Simulation summary

r2SCAN meta-GGA run on Cs2CrO4 (space group No. 36) finished: formation energy = -2.1 eV/atom [expt.: Cs2CrO4 (orthorhombic, Pnma): formation enthalpy = -1429 kJ/mol, or -2.116 eV/atom]
r2SCAN+U run on HgMn3O6 (space group P2/m) finished: formation energy = -1.6 eV/atom